Simulation summary

formula; method; remark; result
LaS(100) [Fm-3m]/Nb4AlC3(0001) [P63/mmc]; r²SCAN+rVV10; -; "work of interfacial separation 1.89 J/m2; minimum interfacial distance 2.70 Å; contact potential -2.58 eV"
IrO2(110) [P42/mnm]/ZnRh2O4(100) [Fd-3m]; r²SCAN+rVV10; this method failed a lab check: work of separation; work of interfacial separation 2.77 J/m2
NbSi2(0001) [P6222]/TaN(100) [Fm-3m]; r²SCAN+rVV10; -; "work of interfacial separation 2.76 J/m2; minimum interfacial distance 2.27 Å; contact potential 1.03 eV"
Cs2ZrCl6(110) [Fm-3m]/CuInSe2(110) [I-42d]; r²SCAN+rVV10; -; "work of interfacial separation 0.133 J/m2; minimum interfacial distance 2.78 Å; dipole potential step across the interface -0.470 eV"